DFT results

Mg4TaNbN6 (space group Cm, No. 8), +1.6% biaxial strain in the (100) plane by DFT-PBEsol => energy relative to the unstrained structure 3.252 meV per atom, direction-averaged in-plane stress σip (positive for tension) 2.506 GPa
Ta2Mo3VC3 (space group P3m1, No. 156) by DFT-r2SCAN => electronic DOS in a window of about ±0.2 eV centered on the Fermi energy 0.437 states/eV per atom
Pd2In3 (space group P-3m1, No. 164), -1.2% uniaxial strain along [0001] by DFT (LDA) => electronic DOS in a window of about ±0.2 eV centered on the Fermi energy 0.310 states/eV per atom
ScGe2SbSeS4 (space group Cm) by DFT-PBEsol (remark: doubtful) => mean high-frequency relative permittivity 19.39, polarization-averaged long-wavelength refractive index 4.403
CaTc2O8 (space group P-3m1, No. 164) by rVV10 => formation enthalpy -2.0 eV per atom
Co5Ga (space group Cmmm, No. 65) by DFT-PBEsol => bulk modulus B0 214 GPa
Rb3LaCl6 (space group C2/m, No. 12) by optB88-vdW => formation enthalpy -2.4 eV per atom
NbNi3Si4 (space group R3, No. 146) by DFT (LDA) (remark: doubtful: it includes the strain energy of another functional's geometry) => formation enthalpy -0.4 eV per atom
W5NbRh2 (space group P-4m2, No. 115) by DFT-HSE06 => electronic DOS in a window of about ±0.2 eV centered on the Fermi energy 0.816 states/eV per atom
InB3N4 (space group P-43m, No. 215) by GFN1-xTB (tight binding) => hole effective mass (harmonic mean over directions) 1.077 mₑ, Hill-averaged shear modulus GH 123.6 GPa, E_VRH 318.3 GPa, elastic modulus C11 382.3 GPa, elastic modulus C12 182.7 GPa
NbRh5 (space group Cmmm, No. 65), -1.2% biaxial strain in the (001) plane by DFT-r2SCAN => calculated electronic band gap 0.0 eV
Ba2CaSrTaNbO9 (space group P3m1, No. 156) by WC (remark: doubtful: it includes the strain energy of another functional's geometry) => ΔE_mix vs. P3m1 Ba3SrTaNbO9 and P3m1 Ca3SrTaNbO9 16.91 meV per atom